Calculated properties

r2SCAN+rVV10 predicts that the reaction ZnEt2 → ZnEt* + Et* (dissociative adsorption) on InP(110) clean surface (periodic surface cell, 1.47 nm²) has a Bader charge on the reacting In atom in the transition state of 0.97 e, a Bader charge on the reacting P atom in the transition state of -1.00 e, a Bader charge on the reacting Zn atom in the transition state of 0.81 e and a Bader charge on the reacting C atom in the transition state of -0.42 e.